Simulation summary

crystal; space group; system; functional; ΔE_sub [eV]
WMoSeTe₃; Pmm2; Br-for-Te substitution (site 1 of 3), 1 out of 12; rVV10; 0.28
Sc₃GeN; Cmcm; Bi-for-Sc substitution (14-fold site), 1 out of 18; HSE; 3.37